RPBE//rev-vdW-DF2 predicts that the dissociation of adsorbed CH2C(O)CHC(CH2)O into adsorbed CH2C(O)CHC(CH)O and H on Mo(321) (remark: not checked against measurements) has a reaction energy with each species adsorbed separately of -0.54 eV.

DFT-HSE06 predicts that C on O's site next to P on Si's site in α-quartz SiO2 (P3221) (charge 0, spin 1/2, about C1 symmetry, nucleus: Si with 3 O at 1.62 to 1.63 Å and 1 C at 1.77 Å, 1.77 Å from the atom with the most spin) (remark: the isotropic part lacks core polarization) has a weakest principal silicon-29 hyperfine coupling of 42.3 MHz, an intermediate-magnitude principal value of the ²⁹Si hyperfine tensor of 47.9 MHz and a ²⁹Si principal hyperfine coupling constant of largest magnitude of 49.4 MHz.

DFT-r2SCAN predicts that an In atom (bonded to 6 O; to 5 O without the defect; 2.75 Å from the defect) at an O vacancy holding two H (charge +2; as one H on metal and a hydroxyl; the missing O was bonded to 2 In and 1 Ga; nearest metals Ga at 1.9 Å, In at 2.3 Å, In at 2.3 Å, Ga at 3.6 Å and In at 3.7 Å) in amorphous In-Ga-O with In:Ga = 1:1 (remark: such values missed their lab check, which had only other elements; a learned potential made the glass) has a ¹¹⁵In quadrupolar coupling constant C_Q of 318 MHz and an EFG asymmetry parameter η of 0.62.

rev-vdW-DF2 predicts that the reaction Ru(cymene)(chd)* → Ru(cyclo[C(C(CH3)2)CHCHC(CH3)CHCH])(chd)* + H* on Ru(0001) precovered with 0.6 cymene per nm² (1.59 nm² cell, chd: 1,3-cyclohexadiene, cymene: p-cymene) (remark: this method missed its lab check on clean surfaces' barriers) has an activation energy (E_a) relative to the adsorbed reactant state of 0.26 eV and a change in transition-state energy from the clean surface, with both energies relative to the gas of 0.35 eV.

ωB97X-D3(BJ) gives gaseous Sb(SH)⁺ (doublet, cation of: (sulfanyl)antimony) a harmonic wave number ν̃ of vibration 1 of 3 in order of increasing energy of 456 cm⁻¹, a harmonic wave number ν̃ of vibration 2 of 3 in order of increasing energy of 714 cm⁻¹ and a harmonic wave number ν̃ of vibration 3 of 3 in order of increasing energy of 2688 cm⁻¹.

DD-r2SCAN gives Ni at an interstitial site in 4H-SiC (spin state with total moment 1 μB for defect charge +1 and 0 μB for defect charge 0) (remark: such barriers missed their lab check, and real ones can be far lower) an activation barrier for capture of a hole at charge 0, Marcus model of 0.10 eV.

DFT-HSE06 gives monoclinic P21/c Hf0.5Zr0.5O2 with 9.38% cation-site Sr doping and 4.69% of O sites vacant for charge compensation (stress-free, Zr15Hf14Sr3O61 SQS supercell, one configuration) (remark: not checked against measurements) a calculated E_gap (counting any defect levels) of 5.06 eV.

r2SCAN+rVV10 predicts that Sn(OtBu)4 adsorbed on bare Cu(111) (molecular adsorption, coverage 0.67 nm⁻²) (remark: partly dissociated, with a bond stretched by over 18%; at best metastable, as a reacted form is lower in r2SCAN+rVV10) has a d_min(Sn_ads-Cu_surf) of 2.52 Å, a d_min(O_ads-Cu_surf) of 1.99 Å, a largest change in Sn-O bond length on adsorption of 0.377 Å, a largest change in C-O bond length on adsorption of -0.023 Å and a largest change in C-H bond length on adsorption of 0.015 Å.

LAK on r2SCAN geometries predicts that an O atom (bonded to 2 In and 1 Ga; 3.90 Å from the defect) at interstitial H (charge -1; as H on metal; nearest metals In at 1.8 Å, Ga at 1.9 Å, Zn at 3.3 Å, In at 3.4 Å and In at 3.4 Å) in a-In–Ga–Zn–O with cation ratio In:Ga:Zn = 2:2:1 (remark: such values missed their lab check; a learned potential made the glass; usually not the lowest form at this charge; includes a lasting rearrangement of the glass) has a ¹⁷O quadrupolar coupling constant C_Q of 3.11 MHz.

r2SCAN+rVV10 gives pseudomorphic Ir on clean MgO(100) (2 atomic layers) a work function (WF) of 5.07 eV, a minimum first-layer–substrate O distance of 2.33 Å, a q_Bader per atom (first layer) of -0.14 e, a size of the outermost atomic layer's Hirshfeld spin moment, per atom of 1.25 μ_B and a surface-layer d-band centre with respect to the Fermi level of -2.22 eV.

B2GP-PLYP-D3(BJ)//ωB97X-D3(BJ) gives gaseous FeCl(CO)4 (name: tetracarbonylchloroiron) (remark: not checked against measurements; a ground state's spin is unsure) an adiabatic ionization energy (AIE) of 8.94 eV.

rev-vdW-DF2//r2SCAN+rVV10 gives acetic acid adsorbed on bare rutile TiO2(110) (coverage 0.87 per nm², reacted: split into C2H3O2 (on Ti) and H (on O), 1 O-H bond opened) (remark: depends on the slab's thickness; other products may be lower) a reactive adsorption energy E_ads vs. gas-phase adsorbate (more negative = stronger binding) of -1.99 eV.

PBE0-D3(BJ)//ωB97X-D3(BJ) predicts that the reactant complex (RC) for the abstraction WCl5(g) + CH3(g) → WCl4(g) + CH3Cl(g) (in the S = 1 spin state) (remark: not checked against measurements; strong spin-orbit coupling is left out) has an enthalpy change from the free reactants at 298 K of -20.8 kJ/mol.

rev-vdW-DF2 predicts that an ordered monolayer of the carboxylic acid C19H38O2 (R-COOH → RCOO* + H*, R = octadecyl, H* on a surface anion) on pristine (-111) facet of monoclinic-phase HfO2 (coverage 4.58 molecules nm⁻², 2 per surface cell) (remark: this kind of calculation missed its lab check) has a SAM thickness (uncoated surface's top atom to molecules' top atom, H atoms excluded) of 19.0 Å.

PBEsol + Boltzmann transport with a constant mean free path gives β-SrSi2 (I41/amd) (r2SCAN structure) (remark: the same calculation in r2SCAN missed its lab check) an effective carrier density derived from the magnitude of the averaged Hall coefficient at 295 K of 16.0 ×10²² cm⁻³ and a Hall mobility per nm of mean free path at 295 K of 0.161 cm²/Vs.

r2SCAN-D4//ωB97X-D3(BJ) gives the gas-phase dissociative electron attachment e⁻ + BH(OiPr) → BH + OiPr⁻ (remark: not checked against measurements) a thermochemical reaction threshold ΔE(0 K) of 3.81 eV.